Task: estimate the r²SCAN result for Fe6RhPt in P4/mmm.
Answer: mean Bader basin volume (Fe) 11.2 Å³, mean Bader basin volume (Rh) 16.2 Å³ and mean Bader basin volume (Pt) 18.9 Å³

Q: What does r²SCAN give for CrZn5 in Cmmm?
A: The mean Bader basin volume (Cr) is 12.7 Å³ and the mean Bader basin volume (Zn) is 14.5 Å³.

Q: What does r²SCAN give for CeAu4Zn2 in I4/mmm?
A: The mean Bader basin volume (Ce) is 19.1 Å³, the mean Bader basin volume (Au) is 21.5 Å³ and the mean Bader basin volume (Zn) is 13.0 Å³.

Q: What does r²SCAN give for Co7Ge3 in C2/m?
A: The mean Bader basin volume (Co) is 10.9 Å³ and the mean Bader basin volume (Ge) is 13.0 Å³.

Q: What does r²SCAN give for Nb5Pt4Zn in P4/mmm?
A: The mean Bader basin volume (Nb) is 13.8 Å³, the mean Bader basin volume (Pt) is 19.1 Å³ and the mean Bader basin volume (Zn) is 15.3 Å³.

Task: estimate the r²SCAN result for YPt₄CuAl₂ in No. 166.
Answer: mean Bader basin volume (Y) 14.9 Å³, mean Bader basin volume (Pt) 24.1 Å³, mean Bader basin volume (Cu) 9.6 Å³ and mean Bader basin volume (Al) 5.7 Å³

Q: What does r²SCAN give for Ce₂FeO₂S₂ in No. 12?
A: The mean Bader basin volume (Ce) is 18.6 Å³, the mean Bader basin volume (Fe) is 11.0 Å³, the mean Bader basin volume (O) is 12.3 Å³ and the mean Bader basin volume (S) is 26.5 Å³.

Task: estimate the r2SCAN+rVV10 result for Na₃LaHo₂Te₆ in No. 12.
Answer: mean Bader basin volume (Na) 10.1 Å³, mean Bader basin volume (La) 23.1 Å³, mean Bader basin volume (Ho) 17.5 Å³ and mean Bader basin volume (Te) 48.9 Å³

Q: What does r2SCAN+U+rVV10 give for CeAg₂CuCl₈ in No. 2?
A: The mean Bader basin volume (Ag) is 18.4 Å³, the mean Bader basin volume (Ce) is 17.9 Å³, the mean Bader basin volume (Cu) is 11.2 Å³ and the mean Bader basin volume (Cl) is 27.9 Å³.

Q: What does r²SCAN give for Cu7Zn2Al2 in Imm2?
A: The mean Bader basin volume (Cu) is 14.1 Å³, the mean Bader basin volume (Zn) is 12.8 Å³ and the mean Bader basin volume (Al) is 8.1 Å³.

Q: What does r²SCAN give for Ta₂Nb₅Al in No. 139?
A: The mean Bader basin volume (Ta) is 18.7 Å³, the mean Bader basin volume (Nb) is 17.9 Å³ and the mean Bader basin volume (Al) is 16.1 Å³.

Task: estimate the r2SCAN+rVV10 result for Cs₂MgCd₂Te₄ in No. 12.
Answer: mean Bader basin volume (Cs) 39.1 Å³, mean Bader basin volume (Mg) 7.8 Å³, mean Bader basin volume (Cd) 22.3 Å³ and mean Bader basin volume (Te) 48.2 Å³

Q: What does r²SCAN give for V₂CrMn₃ in No. 123?
A: The mean Bader basin volume (V) is 11.9 Å³, the mean Bader basin volume (Cr) is 13.5 Å³ and the mean Bader basin volume (Mn) is 14.9 Å³.

Task: estimate the r²SCAN result for Ba₇Sc₇F₃₄ in No. 12.
Answer: mean Bader basin volume (Ba) 24.1 Å³, mean Bader basin volume (Sc) 8.5 Å³ and mean Bader basin volume (F) 15.6 Å³

Task: estimate the r2SCAN+rVV10 result for KInZrBr₆ in No. 163.
Answer: mean Bader basin volume (K) 22.3 Å³, mean Bader basin volume (In) 31.1 Å³, mean Bader basin volume (Zr) 12.8 Å³ and mean Bader basin volume (Br) 41.2 Å³

Q: What does r²SCAN give for Y5Ag2In in I4/mcm?
A: The mean Bader basin volume (Y) is 20.2 Å³, the mean Bader basin volume (Ag) is 33.9 Å³ and the mean Bader basin volume (In) is 45.7 Å³.